low-cristobalite SiO2(101) (single-silanol coverage: 4.9 nm⁻²), band of the bend of OH bonded to Si (mixed with the Si-O stretch of OH bonded to Si; motion of the slab's own bonds; 2 modes per cell) at the reacting site before the step O-HfI3* + H → O-HfI2* + HI (earlier: HfI4 binds at O-H and loses I as HI), supercell cross-section 1.6 nm² by r²SCAN+rVV10 (remark: such values missed their lab check in r2SCAN+rVV10; less sure, as it couples to atoms that were held) → lowest harmonic frequency in the band 866 cm^-1, highest harmonic normal-mode frequency within the band 881 cm^-1, harmonic vibrational frequency for an electric field normal to the surface 878 cm^-1, harmonic wavenumber ν̃ probed by an in-plane electric field 869 cm^-1
hydroxylated α-Al2O3(1-102) slab bearing 4.1 terminal and 4.1 bridged OH per square nanometer of surface, band of the bend of OH bonded to three Al (the highest in wavenumber of 4 such; 2 modes per cell) at the reacting site after the step O-H* + SiMe3(NMe2) → O-SiMe3* + HNMe2, supercell cross-section 1.2 nm² by r²SCAN+rVV10 (remark: such values missed their lab check in r2SCAN+rVV10; the product may have lower forms) → lowest harmonic frequency in the band 1222 cm^-1, highest harmonic normal-mode frequency within the band 1236 cm^-1
clean (2 × 1) Si(001) surface, band of the bend of GeH bonded to three Si (2 modes per cell) at the reacting site after the step NH3(g) → NH2* + H* (at neighbouring atoms of two dimers in one row (bare Ge and bare Ge)), supercell cross-section 2.4 nm² by r²SCAN+rVV10 (remark: the product may have lower forms) → lowest harmonic frequency in the band 544 cm^-1, highest harmonic normal-mode frequency within the band 558 cm^-1
bare Ru(0001), band of the antisymmetric deformation of CH3 bonded to In (4 modes per cell) at the reacting site after the step InMe3 → InMe2* + Me*, 1.0 nm² cell by r²SCAN+rVV10 (remark: such values missed their lab check in r2SCAN+rVV10; the product may have lower forms) → lowest harmonic frequency in the band 1420 cm^-1, highest harmonic normal-mode frequency within the band 1436 cm^-1
pristine Ir(111), band of the bend of IrH bonded to 9 Ir (2 modes per cell) at the reacting site after the step OH* → O* + H* (earlier: OH is adsorbed alone), supercell cross-section 1.0 nm² by r²SCAN+rVV10 (remark: such values missed their lab check in r2SCAN+rVV10; the product may have lower forms) → lowest harmonic frequency in the band 419 cm^-1, highest harmonic normal-mode frequency within the band 429 cm^-1
Ge(100)-(2×1) surface made up of H–Ge–Ge–SH dimers with all SH groups on one side of the row, band of the rock of CH3 bonded to Si (mixed with the antisymmetric Si-C stretch of CH3 bonded to Si; the 3rd highest in wavenumber of 3 such; 3 modes per cell) at the reacting site after the step S-H* + SiMe3(NMe2) → S-SiMe3* + HNMe2, supercell cross-section 1.3 nm² by r²SCAN+rVV10 (remark: the product may have lower forms) → lowest harmonic frequency in the band 681 cm^-1, highest harmonic normal-mode frequency within the band 696 cm^-1